Computed values

Mo₆TaTi (space group Amm2) / SevenNet-0 (machine-learned potential) / lowest zone-center optical phonon frequency (negative if imaginary) 88.22 cm⁻¹
AlGaZnS₃O (space group P1) / MS-PBEl / harmonic mean of the directional hole effective masses 1.191 m_e
GaZn₂LiSe₄ (space group I4̄2m) / HSE06 hybrid DFT / atomic volume 23.2 Å³ per atom
AuBaGe (space group P6̄m2) / GGA-PBEsol (remark: doubtful: two programs disagree under PBEsol) / phonon resistivity ρph perpendicular to c at room temperature 69.34 μΩ-cm / phonon-limited electrical resistivity ρc at room temperature 492.4 μΩ-cm / electron-phonon coupling strength λ 1.394
K2CaCl4 (space group C2/m) / GGA-PBEsol / atomic volume 28.2 Å³ per atom
CoY₆O₁₂ (space group R3̄) / GGA-PBEsol / compression modulus 153 GPa
Pb₂ZnMgBr₈ (space group C2/m) / r2SCAN+D3(BJ) / lowest zone-center optical phonon frequency (negative if imaginary) 30.20 cm⁻¹
PbCdSeTe (space group P3m1), at a pressure of 4.5 GPa / r2SCAN+D3(BJ) / atomic volume 29.7 Å³ per atom
FeCN2 (space group P-6m2) / optPBE-vdW / mean density of states in a window of roughly ±0.4 eV centred on EF 0.513 states/eV per atom / highest spin magnetic moment among all atomic sites 3.372 μ_B
CuCoWTi (space group Pmmm), +2% [001] uniaxial strain / HSE06 hybrid DFT / atomic volume 13.2 Å³ per atom
SnCoCa (space group P4/nmm) / HSE06 hybrid DFT / lowest zone-center optical phonon frequency (negative if imaginary) 81.67 cm⁻¹
SnCu₃ (space group P6₃/mmc), (0001) in-plane biaxial strain of +1% / GGA-PBEsol / theoretical energy band gap 0.00 eV [expt.: unstrained SnCu3 (phase not stated): band gap = 0 eV (a metal, no gap)]
thallium(I) hexafluorophosphate (space group R3̄m), +1.6% equibiaxial strain in (0001), other strain components zero / DFT-LDA / theoretical energy band gap 5.86 eV
ruthenium diselenide (space group C2/m), +3.6% [001]/[010] shear strain / rVV10 / E_strained − E_unstrained 5.141 meV/atom / τ 2.161 GPa
RuZrK₂O₆ (space group Fm3̄m) / r2SCAN meta-GGA / mass per unit volume 4.763 g/cm^3 / average distance from each atom to its closest neighbor 2.110 angstrom / cell length a 7.995 angstrom / ⟨dNN⟩ (Zr site, 6-fold coordination) 2.089 angstrom
LiZrIrPb (space group F-43m) / mTASK / harmonic mean of the directional hole effective masses 0.570 m_e
GaCoFeV (space group F4̄3m), (001) in-plane biaxial strain of +1.6% / r2SCAN meta-GGA (remark: doubtful) / mean density of states in a window of roughly ±0.2 eV centred on EF 0.562 states/eV per atom / mean magnitude of the group velocity on the Fermi surface 2.056 10⁵ m/s / spin polarization P close to the Fermi level 57.76 % / highest spin magnetic moment among all atomic sites 1.153 μ_B / E_strained − E_unstrained 2.489 meV/atom / direction-averaged in-plane stress σip (positive for tension) 2.369 GPa
BiRuTiLi (space group F4̄3m) / HSE06 hybrid DFT / theoretical min. direct gap 1.629 eV
HgCdZn₂S₃Se (space group Amm2) / PET-OMat-S (machine-learned potential) / lowest zone-center optical phonon frequency (negative if imaginary) 31.76 cm⁻¹
BaRhAsO6 (space group P312) / GGA-PBEsol / E_f -1.54 eV/atom
ScMoSnN (space group P-3m1) / r2SCAN-L / E_f -0.70 eV/atom
Sn₃HgPb₂Se₆ (space group C2/m) / r2SCAN meta-GGA / cell length a 18.55 angstrom / lattice constant b 4.334 angstrom / unit-cell parameter c 8.737 angstrom / mass per unit volume 7.097 g/cm^3 / average distance from each atom to its closest neighbor 2.806 angstrom / cell angle beta (conventional cell) 105.7 degrees
NiPtCoMn (space group P1̄) / WC / net magnetic moment μ 1.47 μ_B/atom
rhombohedral tungsten disulphide, +1% strain along [112̄0], no Poisson relaxation / r2SCAN+D3(BJ) / E_strained − E_unstrained 1.336 meV/atom / uniaxial stress (tension positive) 2.493 GPa